MoO2I adsorbed on Mo(110) precovered with 8.9 C per nm², 1.12 nm² cell | r2SCAN+rVV10//rev-vdW-DF2 (remark: the same calculation in rev-vdW-DF2 missed its lab check on clean surfaces; the surface itself rearranges; the layer rearranges into a higher form than its reference, and a lower one may exist; a bond is so stretched that an adsorbate may be little more than its pieces; an adsorbed state may be short-lived; the layer has a lower arrangement that the search missed; may include a further rebuilding of the surface) | adsorption energy penalty vs. the clean surface (positive = weaker binding): 0.37 eV